Calculated properties

tantalum tungsten carbide (Ta3WC4) in R-3m (20 GPa) was studied in PBE+rVV10L, where its N(E) within ~0.2 eV of E_F equals 0.318 states/eV per atom.